Simulation summary

| formula | symmetry | system | functional | result | measured |
|---|---|---|---|---|---|
| CuPt-ordered InAlP2 | R3m | - | DFT (PBEsol) | m<sub>h</sub>* (harmonic average over directions) 0.248 m₀ | - |
| orthorhombic PtIrGeSi | #31 | - | DFT-LDA | density of states N(E) averaged over approximately E<sub>F</sub> ± 0.2 eV 0.147 states/eV per atom | - |
| tetragonal MnS | #119 | - | PBE+U | largest single-site spin moment (m<sub>max</sub>) 4.418 μB | MnS (α, Fm-3m): ordered moment 5 μB (for Mn, low temperature, neutron diffraction) |
| monoclinic GeSi<sub>5</sub>N<sub>8</sub> | #6 | strained +1.12% in shear between [001] and [010] | DFT (PBE) | ⟨d<sub>NN</sub>⟩ 1.749 Å; minimum first-shell coordination distance d<sub>min</sub> of Si 1.724 Å; longest Si bond length in the first coordination shell 1.768 Å | - |
| orthorhombic Mo<sub>6</sub>W | #69 | biaxially strained by -1% in the (010) plane | EAM (force field) | energy relative to the unstrained structure 4.734 meV atom⁻¹; average in-plane normal stress (+ tensile, − compressive) -4.917 GPa | - |
| tetragonal TiNb<sub>2</sub>Hf<sub>2</sub>C<sub>5</sub> | #107 | P = 6 GPa | SCAN | V/N 11.2 Å3/atom | - |
| trigonal TaTiCN | #156 | - | DFT (PBEsol) | density of states N(E) averaged over approximately E<sub>F</sub> ± 0.2 eV 0.742 states/eV per atom; ⟨v<sub>F</sub>⟩ 2.608 10⁵ m/s; isotropically averaged Drude plasma energy 3.963 eV; intraband plasma frequency ω<sub>p</sub> (E ∥ ab) 4.354 eV; intraband plasma frequency ω<sub>p</sub> (E ∥ c) 3.032 eV; mean ρ<sub>0</sub> × λ over crystal directions 9.989 10⁻¹⁶ Ω m² | - |
| cuprite Cu<sub>2</sub>O | - | - | DFT (PBE) | computed electronic band gap 0.48 eV | band gap 2.1 eV (298 K) |
| trigonal CuCoSbP | #156 | biaxially strained by +2% in the (11-20) plane | RPBE | computed electronic band gap 0.00 eV | - |
| Mg6ZnO7 | C2/m | +1% biaxial strain in the (100) plane, other dimensions held | DFT (PBEsol) | electron effective mass 0.33 m₀ | - |
| tetragonal Al<sub>2</sub>YScN<sub>4</sub> | #111 | - | DFT (PBE) | V/N 13.4 Å3/atom | - |
| trigonal CuNi<sub>2</sub>Co<sub>5</sub> | #156 | - | DFT (PBEsol) | theoretical density 9.326 g/cm^3; ⟨d<sub>NN</sub>⟩ 2.434 Å; lattice constant a 2.465 Å; unit-cell edge length c 16.09 Å; average distance from the Ni site to its 12 nearest neighbors 2.466 Å | - |